DFT results

We ran a calculation of effective masses (r²SCAN on HSE06's structure, without spin-orbit coupling) on CuAu-I ordered InGaAs2 and found that its VB1–VB2 splitting at the VBM is 0.00 eV.
When MgCdSe2 (P-4m2) is calculated with a calculation of effective masses (r²SCAN on HSE06's structure, without spin-orbit coupling), the VB1–VB2 splitting at the VBM is 0.00 eV.
We ran a calculation of effective masses (r²SCAN on HSE06+D3's structure, without spin-orbit coupling) on cristobalite-like germanium(IV) selenide (I-42d) and found that its VB1–VB2 splitting at the VBM is 0.29 eV.
When CsZr2(AsO4)3 (R-3c) is calculated with a calculation of effective masses (r²SCAN on HSE06's structure, without spin-orbit coupling), the VB1–VB2 splitting at the VBM is 0.09 eV.